Computed values

Formula, Symmetry, Case, Method, Average distance between the defect C and its 3 neighbouring Ge atoms in a supercell of 64 lattice sites sampled at a single k-point [Å], Total spin moment m_spin [Bohr magnetons]
diamond-cubic germanium, "Fd-3m, #227", "C_Ge-Bi_Ge, trigonal C_3v center with net charge +1, cell parameters taken from experiment", DFT-r2SCAN, 2.083, 0